Computed values

crystal & symmetry & case & method & remark & result \\
\hline
Sc3Pd2Zn3 & P-62m & (10-10) surface, 6.0 Å film & HISS+SOC & doubtful & D(E) averaged from about 0.2 eV below to about 0.2 eV above E$_{F}$ 0.686 states/eV per atom \\
Heusler MgNi$_{2}$In & - & - & r2SCAN meta-GGA & - & D(E) averaged from about 0.2 eV below to about 0.2 eV above E$_{F}$ 0.583 states/eV per atom; average v$_{F}$ 5.823 10⁵ m/s \\
Ta3Mo & Fm-3m & (110) surface, 6.9 Å film & HSE06 hybrid DFT & - & D(E) averaged from about 0.2 eV below to about 0.2 eV above E$_{F}$ 0.811 states/eV per atom \\
(100)-oriented Ti$_{2}$Zn$_{5}$Si surface & Pbam & 8.2-Å-thick slab & r2SCAN meta-GGA & - & D(E) averaged from about 0.2 eV below to about 0.2 eV above E$_{F}$ 0.585 states/eV per atom \\
Sc$_{2}$BiS & R$\bar{3}$m & - & rev-vdW-DF2 & - & D(E) averaged from about 0.2 eV below to about 0.2 eV above E$_{F}$ 0.546 states/eV per atom; average v$_{F}$ 4.220 10⁵ m/s \\
(110)-oriented AgCuSn surface & F$\bar{4}$3m & 8.6-Å-thick slab & HSE06 hybrid DFT & doubtful & D(E) averaged from about 0.2 eV below to about 0.2 eV above E$_{F}$ 0.247 states/eV per atom \\
(110)-oriented TiNb$_{2}$C$_{2}$ surface & C2/c & 17.8-Å-thick slab & SG4 & - & D(E) averaged from about 0.2 eV below to about 0.2 eV above E$_{F}$ 0.562 states/eV per atom \\
(100)-oriented TiIrAl$_{2}$ surface & I$\bar{4}$m2 & 11.7-Å-thick slab & r2SCAN+SOC & - & D(E) averaged from about 0.2 eV below to about 0.2 eV above E$_{F}$ 0.485 states/eV per atom \\